First-principles data

| crystal | space group | case | functional | remark | result |
|---|---|---|---|---|---|
| Y3Cu9ZnGa5 | R32 | middle pair | BEEF-vdW | doubtful: it includes the strain energy of another functional's geometry | interaction energy of the pair (negative for attraction) 0.007 eV |
| Mg4RhNi | P4/mmm | - | DFT (r2SCAN) | - | lattice constant a 3.135 Å; lattice constant c 10.20 Å |
| CaYPd6 | P-6m2 | Ca_{Y}× center, 48-atom cell | DFT (r2SCAN) | - | mean outward shift of the defect site's first shell of neighbours 0.015 Å; largest shift of a host atom 0.018 Å |
| Ag2SnSe3(010) | Cmc2_1 | 3.7 Å film | DFT-LDA | - | ionization energy 5.4 eV |
| Sn3SiGe | Imm2 | - | PET-OMAD-S (machine-learned potential) | - | bulk modulus 50 GPa |
| La2YPt2 | P4/mbm | O_{i}× center, 30-atom cell, from the pure elements | hybrid DFT (HSE06) | doubtful: it includes the strain energy of another functional's geometry | formation energy -5.7 eV |
| YRu2Ga2B | P4/mmm | - | BLYP | - | density of states within about 0.4 eV of the Fermi level 0.372 states/eV per atom |
| Co2Pt | - | (001)-oriented slab, about 11 Å thick, with Rh for the outermost Co | DFT (PBEsol) | - | net magnetic moment 1.1 μB/atom |
| Cu3Ga3Se2Te4 | Cc | S_{Se} center (site 1 of 2), 1 in 4 | hybrid DFT (HSE06) | - | calculated widest gap near the Fermi level 1.099 eV; calculated gap between filled and empty levels 1.099 eV |
| Hf9BiSi5 | Cmmm | close pair | DFT (r2SCAN) | - | density of states within about 0.4 eV of the Fermi level 0.560 states/eV per atom; interaction energy of the pair (negative for attraction) 0.134 eV |
| D03 Ta3W | Fm-3m | (110) surface, 9.2 Å film | DFT (r2SCAN) | - | density of states within about 0.2 eV of the Fermi level 0.986 states/eV per atom |
| MgMnZn6 | Amm2 | (010) surface, 12.4 Å film | BEEF-vdW | doubtful: it includes the strain energy of another functional's geometry | surface energy 0.8 J/m2 |
| CuRhSnSe4 | Imma | - | hybrid DFT (HSE06) | - | calculated widest gap near the Fermi level 0.825 eV; calculated gap between filled and empty levels 0.825 eV |
| PtNi3Si4 | P2_1/m | Sb_{Si} center (next to 6 Ni and 2 Si), 1 in 16 | vdW-DF-cx | - | density of states within about 0.4 eV of the Fermi level 0.323 states/eV per atom |
| MgZnSe2(100) | Pmn2_1 | 10.2 Å film | HLE17 | - | calculated smallest direct gap 3.168 eV |
| V2CGe | R3m | - | DFT-LDA | doubtful: it includes the strain energy of another functional's geometry | formation energy -0.5 eV/atom |
| Cs2InBiI6 | R3 | - | DFT (PBEsol) | - | hole mass (harmonic mean over directions) 0.056 m_e |
| TiCoAl | P-62m | (10-10) surface, 19.9 Å film | DFT (PBEsol) | - | density of states within about 0.2 eV of the Fermi level 0.698 states/eV per atom; spin polarisation near the Fermi level 6.37 %; largest spin moment on one atom 0.273 μB |
| Au2Ag3 | C2/m | (001) surface, 13.6 Å film | DFT (PBEsol) | - | work function 4.4 eV |
| Y3RuIn3Ge2(10-10) | P-62m | 18.8 Å film | MS0 | - | calculated band gap 0.0 eV |
| Al | I4/mmm | Sb substituting for Al, 1 in 36 | BEEF-vdW | - | substitution energy 1.1 eV |
| Sr4Au5Ge3 | Cm | In_{Au} center (site 4 of 5), 1 in 15 | r2SCAN+D3(BJ) | - | density of states within about 0.4 eV of the Fermi level 0.320 states/eV per atom |
| Ir3Se2Te4(110) | C2/m | 3.9 Å film | N12 | - | density of states within about 0.2 eV of the Fermi level 0.710 states/eV per atom |
| CaLa2Zn | P4mm | V_{La}× center (13-fold site), 32-atom cell, from the pure elements | hybrid DFT (HSE06) | doubtful: it includes the strain energy of another functional's geometry | formation energy 1.6 eV |
| rock-salt TaC | - | Sb_{Ta} center, 1 in 27 | DFT (r2SCAN) | - | lattice constant a 4.474 Å; mean distance from the doped site to its 6 nearest neighbours 2.244 Å; change in volume per atom 0.821 % |
| NbW4S10 | Cm | V_{S}× center (site 3 of 10), 30-atom cell | DFT-LDA | - | density of states within about 0.4 eV of the Fermi level 0.283 states/eV per atom |
| TiPt4Se10 | P-3m1 | Ga substituting for Pt (site 1 of 2), 1 in 12 | HISS | - | density of states within about 0.4 eV of the Fermi level 0.117 states/eV per atom |
| In3GaTeSe3 | Pm | sheet, 1 layer | DFT-LDA | doubtful | electron affinity 4.4 eV |
| Ba3In2Ge2 | Immm | (100) surface, 4.5 Å film | PET-OMat-S (machine-learned potential) | - | surface energy 0.5 J/m2 |
| Pt2SnSb3 | Pm | V_{Sb}× center (site 3 of 3), 24-atom cell | HSE12s | - | density of states within about 0.4 eV of the Fermi level 0.323 states/eV per atom |
| CaPt2ZnSi | P4/nmm | Zn_{i}× center, 30-atom cell | HSE12 | - | density of states within about 0.4 eV of the Fermi level 0.297 states/eV per atom |
| CaLa2Si2 | P4/mbm | V_{La}× center, 30-atom cell | DFT (PBEsol) | - | density of states within about 0.4 eV of the Fermi level 0.688 states/eV per atom |